When the reaction Si(CH3)2(OCH(CH2N(CH3)2)(CH3))* → dmap* + Si(CH3)2* on Ni(111) (dmap: 1-dimethylamino-2-propoxide) is calculated with harmonic transition-state theory on rev-vdW-DF2 (remark: this method missed its lab check on barriers), the log10 of the forward rate constant in s⁻¹ (200 °C) is 5.3, the log10 of the forward rate constant in s⁻¹ (300 °C) is 6.7, the log10 of the forward rate constant in s⁻¹ (400 °C) is 7.7 and the log10 of the backward rate constant in s⁻¹ (300 °C, per site at unit coverages) is 6.7. When Si3H8* dissociation into SiH3SiH2SiH2* and H* on Si-terminated Mo3Si(110) with 5.9 preadsorbed I atoms per nm² (slab area 1.35 × 10⁻¹⁴ cm² per cell) is calculated with harmonic transition-state theory on RPBE//rev-vdW-DF2 (remark: it may split as it lands; the barrier may be far too high, as the top wasn't joined to the reactant; getting through the layer probably has a higher barrier; no saddle, as the path falls straight to the products; the reactant is unbound in this method, so this means little), the log10 of the forward rate constant in s⁻¹ (200 °C) is -6.0, the log10 of the forward rate constant in s⁻¹ (300 °C) is -3.0 and the log10 of the forward rate constant in s⁻¹ (400 °C) is -0.9. We ran harmonic transition-state theory on rev-vdW-DF2 on the surface step AlH3Cl* + Cu* → AlH2Cl* + CuH* on the Al/Cu-terminated (101) surface of θ-CuAl2 (remark: this method missed its lab check on barriers; the saddle is only one stage's, and another may be higher; DFT didn't follow the whole path) and found that its log10 of the forward rate constant in s⁻¹ (200 °C, per site at unit coverages) is 10.0, its log10 of the forward rate constant in s⁻¹ (300 °C, per site at unit coverages) is 10.5, its log10 of the forward rate constant in s⁻¹ (400 °C, per site at unit coverages) is 10.8 and its log10 of the backward rate constant in s⁻¹ (300 °C, per site at unit coverages) is 8.4. We ran harmonic transition-state theory on RPBE//rev-vdW-DF2 on the reaction HF* → F* + H* on Al/Cu-terminated η2-CuAl(001) (axes b < c < a) and found that its log10 of the forward rate constant in s⁻¹ (200 °C) is 12.7, its log10 of the forward rate constant in s⁻¹ (300 °C) is 12.7, its log10 of the forward rate constant in s⁻¹ (400 °C) is 12.7, its log10 of the backward rate constant in s⁻¹ (300 °C, per site at unit coverages) is -2.5 and its log10 of the reaction probability per collision from the gas (300 °C) is -1.0. When the reaction HfH(cyclo[CCHCHCHCH])CpCl* → HfHCpCl* + cyclo[CCHCHCHCH]* on Hf/N-terminated HfN(100) is calculated with harmonic transition-state theory on RPBE//rev-vdW-DF2, the log10 of the forward rate constant in s⁻¹ (200 °C) is -3.1, the log10 of the forward rate constant in s⁻¹ (300 °C) is -0.3, the log10 of the forward rate constant in s⁻¹ (400 °C) is 1.6 and the log10 of the backward rate constant in s⁻¹ (300 °C, per site at unit coverages) is 3.9. When Al(CH3)2Cp(ads) → Al(CH3)Cp(ads) + CH3(ads) on RhAl(110) with mixed Al/Rh termination is calculated with harmonic transition-state theory on r²SCAN+rVV10//rev-vdW-DF2 (remark: the same calculation in rev-vdW-DF2 missed its lab check on barriers; an adsorbate's ring lies on the surface, and has nearly left its metal), the log10 of the forward rate constant in s⁻¹ (200 °C) is 11.8, the log10 of the forward rate constant in s⁻¹ (300 °C) is 12.0, the log10 of the forward rate constant in s⁻¹ (400 °C) is 12.1 and the log10 of the backward rate constant in s⁻¹ (300 °C, per site at unit coverages) is 9.1. When the reaction CH3CH2I* → CH2CH2I* + H* on Ru(0001) precovered with 11.8 F per nm² (1.02 nm² cell) is calculated with harmonic transition-state theory on r²SCAN+rVV10//rev-vdW-DF2 (remark: the same calculation in rev-vdW-DF2 missed its lab check on clean surfaces' barriers; the barrier may be far too high, as the path may not begin at the reactant's lowest pose), the log10 of the forward rate constant in s⁻¹ (200 °C) is -5.0, the log10 of the forward rate constant in s⁻¹ (300 °C) is -2.1, the log10 of the forward rate constant in s⁻¹ (400 °C) is 0.0, the log10 of the backward rate constant in s⁻¹ (300 °C, per site at unit coverages) is 13.1 and the log10 of the reaction probability per collision from the gas (300 °C, if the layer doesn't block it) is -6.9. We ran harmonic transition-state theory on optB88-vdW//rev-vdW-DF2 on the reaction Si2Cl6* → 2 SiCl3* on Co/Si-terminated CoSi(100) precovered with 1.9 (Cp) per nm² (slab area 1.56 × 10⁻¹⁴ cm² per cell) (remark: the same calculation in rev-vdW-DF2 missed its lab check on clean surfaces' barriers; the barrier may be far too high, as the path may not begin at the reactant's lowest pose; may be too fast, as any rise to the separated fragments isn't counted) and found that its log10 of the forward rate constant in s⁻¹ (200 °C) is -2.7, its log10 of the forward rate constant in s⁻¹ (300 °C) is 0.0, its log10 of the forward rate constant in s⁻¹ (400 °C) is 1.9 and its log10 of the reaction probability per collision from the gas (300 °C, if the layer doesn't block it) is -0.3. When *HCOOH → *COOH + *H on CH2CHCH2*-precovered Mo(110), 2.7 CH2CHCH2* nm⁻² (slab area 1.12 × 10⁻¹⁴ cm² per cell) is calculated with harmonic transition-state theory on RPBE//rev-vdW-DF2 (remark: the barrier may be far too high, as the path may not begin at the reactant's lowest pose), the log10 of the forward rate constant in s⁻¹ (200 °C) is 11.7, the log10 of the forward rate constant in s⁻¹ (300 °C) is 12.0 and the log10 of the forward rate constant in s⁻¹ (400 °C) is 12.3. We ran harmonic transition-state theory on r²SCAN+rVV10//rev-vdW-DF2 on the reaction CHCHCHCC* + O* → CCHCHCC* + OH* on Ir(100) (remark: the same calculation in rev-vdW-DF2 missed its lab check on barriers; a lower minimum lies just before the saddle) and found that its log10 of the forward rate constant in s⁻¹ (200 °C, per site at unit coverages) is 8.4, its log10 of the forward rate constant in s⁻¹ (300 °C, per site at unit coverages) is 9.2 and its log10 of the forward rate constant in s⁻¹ (400 °C, per site at unit coverages) is 9.7. When Si2Cl6(ads) → SiCl2SiCl3(ads) + Cl(ads) on Si-terminated CoSi2(111), acac-precovered at 3.4 nm⁻² (1.49 nm² cell, acac: acetylacetonate) is calculated with harmonic transition-state theory on optB88-vdW//rev-vdW-DF2 (remark: the same calculation in rev-vdW-DF2 missed its lab check on clean surfaces' barriers; the surface itself rearranges; the layer rearranges into a lower form than its reference; the layer has a lower arrangement that the search missed; counts from the reactant's rearranged layer; the top may be too high, as its layer is in a higher form than the reactant's; the barrier may be too low, as DFT didn't follow the whole path; may be too fast, as any rise to the separated fragments isn't counted), the log10 of the forward rate constant in s⁻¹ (200 °C) is 7.3, the log10 of the forward rate constant in s⁻¹ (300 °C) is 8.3 and the log10 of the forward rate constant in s⁻¹ (400 °C) is 9.0. When the reaction Ni(tmeda)Cl2* → Ni(CH3N(CH2)CH2CH2N(CH3)CH3)Cl2* + H* on Ni/Si-terminated NiSi(111) precovered with 3.9 I per nm² (1.54 nm² cell, tmeda: tetramethylethylenediamine) is calculated with harmonic transition-state theory on optB88-vdW//rev-vdW-DF2 (remark: the same calculation in rev-vdW-DF2 missed its lab check on clean surfaces' barriers; the barrier may be too high, as the path starts above the reactants' lowest state; the barrier may be too low, as DFT didn't follow the whole path; may be too fast, as any rise to the separated fragments isn't counted), the log10 of the forward rate constant in s⁻¹ (200 °C) is -6.2, the log10 of the forward rate constant in s⁻¹ (300 °C) is -2.8 and the log10 of the forward rate constant in s⁻¹ (400 °C) is -0.4. When the reaction AlH(CH3)2* → AlH(CH3)* + CH3* on Al-terminated γ-TiAl(110) precovered with 7.3 I per nm² (slab area 1.37 × 10⁻¹⁴ cm² per cell) is calculated with harmonic transition-state theory on r²SCAN+rVV10//rev-vdW-DF2 (remark: the same calculation in rev-vdW-DF2 missed its lab check on clean surfaces' barriers; the surface itself rearranges; the layer rearranges into a lower form than its reference; an adsorbed state may be short-lived; the layer has a lower arrangement that the search missed; the barrier may be too high, as the path starts above the reactants' lowest state; counts from the reactant's rearranged layer; the top may be too high, as its layer is in a higher form than the reactant's; the search may have missed a lower arrangement of the layer; may include a further rebuilding of the surface; no saddle was found on the path; the slab's lower magnetic state isn't used), the log10 of the forward rate constant in s⁻¹ (200 °C) is 3.1, the log10 of the forward rate constant in s⁻¹ (300 °C) is 4.9 and the log10 of the forward rate constant in s⁻¹ (400 °C) is 6.2. When TaBr5(ads) → TaBr4(ads) + Br(ads) on Si-terminated TaSi2(10-12) at an Br precoverage of 6.5 nm⁻² (slab area 1.53 × 10⁻¹⁴ cm² per cell) is calculated with harmonic transition-state theory on r²SCAN+rVV10//rev-vdW-DF2 (remark: the same calculation in rev-vdW-DF2 missed its lab check on clean surfaces' barriers; only an estimate, as no saddle converged; may be too fast, as any rise to the separated fragments isn't counted), the log10 of the forward rate constant in s⁻¹ (200 °C) is -3.8, the log10 of the forward rate constant in s⁻¹ (300 °C) is -0.9, the log10 of the forward rate constant in s⁻¹ (400 °C) is 1.2 and the log10 of the reaction probability per collision from the gas (300 °C, if the layer doesn't block it) is -14.0. We ran harmonic transition-state theory on r²SCAN+rVV10//rev-vdW-DF2 on the reaction Ru(Me-amd)2(CO)2* → Ru(Me-amd)(CO)2* + Me-amd* on Al-terminated RuAl(100) precovered with 13.6 H per nm² (1.61 nm² cell, Me-amd: N,N'-dimethylacetamidinate) (remark: the same calculation in rev-vdW-DF2 missed its lab check on clean surfaces' barriers; the barrier may be far too high, as the path may not begin at the reactant's lowest pose; DFT didn't follow the whole path; may be too fast, as any rise to the separated fragments isn't counted) and found that its log10 of the forward rate constant in s⁻¹ (200 °C) is 0.1, its log10 of the forward rate constant in s⁻¹ (300 °C) is 2.3 and its log10 of the forward rate constant in s⁻¹ (400 °C) is 3.9. We ran harmonic transition-state theory on r²SCAN+rVV10//rev-vdW-DF2 on surface dissociation of AlH2(acac)* into AlH2* and acac* on Al-terminated NiAl(100) (acac: acetylacetonate) (remark: the same calculation in rev-vdW-DF2 missed its lab check on barriers; a bond is so stretched that an adsorbate may be little more than its pieces) and found that its log10 of the forward rate constant in s⁻¹ (200 °C) is 2.8, its log10 of the forward rate constant in s⁻¹ (300 °C) is 4.7 and its log10 of the forward rate constant in s⁻¹ (400 °C) is 6.0. We ran harmonic transition-state theory on RPBE//rev-vdW-DF2 on H elimination from adsorbed Rh(CH2CHCH2)(CO)2 to adsorbed Rh(CH2CCH2)(CO)2 on Si-terminated RhSi(011) (MnP-type, lattice axes b < a < c) carrying 7.6 I/nm² (slab area 1.58 × 10⁻¹⁴ cm² per cell) (remark: an adsorbed state may be short-lived; may be too fast, as any rise to the separated fragments isn't counted; the reactant is unbound in this method, so this means little) and found that its log10 of the forward rate constant in s⁻¹ (200 °C) is -19.5, its log10 of the forward rate constant in s⁻¹ (300 °C) is -13.8 and its log10 of the forward rate constant in s⁻¹ (400 °C) is -9.8. We ran harmonic transition-state theory on optB88-vdW//rev-vdW-DF2 on the reaction ZrHCp2Cl* + H* → ZrCp2Cl* + H2* on Al-terminated D023-ZrAl3(110) (remark: the same calculation in rev-vdW-DF2 missed its lab check on barriers) and found that its log10 of the forward rate constant in s⁻¹ (200 °C, per site at unit coverages) is 1.1, its log10 of the forward rate constant in s⁻¹ (300 °C, per site at unit coverages) is 3.2, its log10 of the forward rate constant in s⁻¹ (400 °C, per site at unit coverages) is 4.7 and its log10 of the backward rate constant in s⁻¹ (300 °C, per site at unit coverages) is 5.7. We ran harmonic transition-state theory on rev-vdW-DF2 on the reaction Rh(acac)(cod)* → Rh(cyclo[CCH2CH2CHCHCH2CH2CH])(acac)* + H* on Rh(211) precovered with 4.5 Si per nm² (1.78 nm² cell, acac: acetylacetonate, cod: 1,5-cyclooctadiene) (remark: this method missed its lab check on clean surfaces' barriers; may be too fast, as any rise to the separated fragments isn't counted) and found that its log10 of the forward rate constant in s⁻¹ (200 °C) is 9.2, its log10 of the forward rate constant in s⁻¹ (300 °C) is 9.9, its log10 of the forward rate constant in s⁻¹ (400 °C) is 10.5 and its log10 of the reaction probability per collision from the gas (300 °C) is 0.0. We ran harmonic transition-state theory on r²SCAN+rVV10//rev-vdW-DF2 on *MoO2Br2 + *SiI3 → *MoO2Br + *SiBrI3 on Si-terminated Mo5Si3(110) (remark: the same calculation in rev-vdW-DF2 missed its lab check on barriers; close to its periodic image, so may depend on the cell's size; the barrier may be far too high, as the top wasn't joined to the reactant; no saddle, as the path falls straight to the products) and found that its log10 of the forward rate constant in s⁻¹ (200 °C, per site at unit coverages) is 5.1, its log10 of the forward rate constant in s⁻¹ (300 °C, per site at unit coverages) is 6.6, its log10 of the forward rate constant in s⁻¹ (400 °C, per site at unit coverages) is 7.7 and its log10 of the backward rate constant in s⁻¹ (300 °C, per site at unit coverages) is 3.0. We ran harmonic transition-state theory on r²SCAN+rVV10//rev-vdW-DF2 on the reaction SiHCl3* → SiHCl2* + Cl* on Si-terminated tetragonal MoSi2(112) precovered with 3.6 (Cp) per nm² (1.65 nm² cell) (remark: the same calculation in rev-vdW-DF2 missed its lab check on clean surfaces' barriers; the barrier may be too high, as the path starts above the reactants' lowest state; the layer rearranges into a higher form than its reference, and a lower one may exist; the search may have missed a lower arrangement of the layer; DFT didn't follow the whole path) and found that its log10 of the forward rate constant in s⁻¹ (200 °C) is -8.2, its log10 of the forward rate constant in s⁻¹ (300 °C) is -4.7, its log10 of the forward rate constant in s⁻¹ (400 °C) is -2.3 and its log10 of the reaction probability per collision from the gas (300 °C, if the layer doesn't block it) is -18.0. When the elementary step Pt(PF3)2* + * → Pt(PF3)* + PF3* on Pt(111) is calculated with harmonic transition-state theory on optB88-vdW//rev-vdW-DF2 (remark: the same calculation in rev-vdW-DF2 missed its lab check on barriers; the barrier may be far too high, as the top wasn't joined to the reactant; no saddle, as the path falls straight to the products), the log10 of the forward rate constant in s⁻¹ (200 °C) is 8.3, the log10 of the forward rate constant in s⁻¹ (300 °C) is 8.9, the log10 of the forward rate constant in s⁻¹ (400 °C) is 9.3 and the log10 of the backward rate constant in s⁻¹ (300 °C, per site at unit coverages) is 8.5. When the reaction Mo(NH3)(PF3)5* → Mo(NH3)(PF3)4* + PF3* on Mo/N-terminated β-Mo2N(001) is calculated with harmonic transition-state theory on r²SCAN+rVV10//rev-vdW-DF2 (remark: the same calculation in rev-vdW-DF2 missed its lab check on barriers; may include the slab's own magnetism; a lower path, on which other bonds change too, may exist; only an estimate, as no saddle converged), the log10 of the forward rate constant in s⁻¹ (200 °C) is 1.7, the log10 of the forward rate constant in s⁻¹ (300 °C) is 4.0, the log10 of the forward rate constant in s⁻¹ (400 °C) is 5.5 and the log10 of the backward rate constant in s⁻¹ (300 °C, per site at unit coverages) is -13.7. We ran harmonic transition-state theory on r²SCAN+rVV10//rev-vdW-DF2 on the reaction Ti(N(CH3)2)2Cl2* + SiCl3* → Ti(N(CH3)2)2Cl* + SiCl4* on Si-terminated C49-TiSi2(021) (axes a < c < b) (remark: the same calculation in rev-vdW-DF2 missed its lab check on barriers; further bonds break past the saddle) and found that its log10 of the forward rate constant in s⁻¹ (200 °C, per site at unit coverages) is -2.2, its log10 of the forward rate constant in s⁻¹ (300 °C, per site at unit coverages) is 0.5, its log10 of the forward rate constant in s⁻¹ (400 °C, per site at unit coverages) is 2.5 and its log10 of the backward rate constant in s⁻¹ (300 °C, per site at unit coverages) is 7.7. When the reaction HCO* → CH* + O* on Si-terminated ZrSi2(021) (axes c < a < b) is calculated with harmonic transition-state theory on rev-vdW-DF2 (remark: this method missed its lab check on barriers; no saddle was found on the path), the log10 of the forward rate constant in s⁻¹ (200 °C) is 7.4, the log10 of the forward rate constant in s⁻¹ (300 °C) is 8.4, the log10 of the forward rate constant in s⁻¹ (400 °C) is 9.1 and the log10 of the backward rate constant in s⁻¹ (300 °C, per site at unit coverages) is -8.9. We ran harmonic transition-state theory on optB88-vdW//rev-vdW-DF2 on SiF2I2(a) → SiFI2(a) + F(a) on Ti5Si3(0001)-Si/Ti (remark: the same calculation in rev-vdW-DF2 missed its lab check on barriers; the program warned about an electronic state; an adsorbate has partly split; the barrier may be too low, as DFT didn't follow the whole path; it probably has a faster way to split) and found that its log10 of the forward rate constant in s⁻¹ (200 °C) is 10.1, its log10 of the forward rate constant in s⁻¹ (300 °C) is 10.6 and its log10 of the forward rate constant in s⁻¹ (400 °C) is 10.9. We ran harmonic transition-state theory on rev-vdW-DF2 on N(CH3)2 ligand loss, Al(N(CH3)2)2(C5H5)(ads) → Al(N(CH3)2)(C5H5)(ads) + N(CH3)2(ads), on the Al-terminated Ni2Al3(10-11) surface (remark: this method missed its lab check on barriers; an adsorbate's ring lies on the surface, and has nearly left its metal) and found that its log10 of the forward rate constant in s⁻¹ (200 °C) is 4.1, its log10 of the forward rate constant in s⁻¹ (300 °C) is 5.8 and its log10 of the forward rate constant in s⁻¹ (400 °C) is 7.0. When the reaction ScCp2Cl* → ScCpCl* + (Cp)* on Al/Sc-terminated Al3Sc(111) precovered with 10.3 H per nm² (slab area 2.03 × 10⁻¹⁴ cm² per cell) is calculated with harmonic transition-state theory on rev-vdW-DF2 (remark: this method missed its lab check on clean surfaces' barriers; DFT didn't follow the whole path; may be too fast, as any rise to the separated fragments isn't counted), the log10 of the forward rate constant in s⁻¹ (200 °C) is 2.2, the log10 of the forward rate constant in s⁻¹ (300 °C) is 4.1 and the log10 of the forward rate constant in s⁻¹ (400 °C) is 5.4.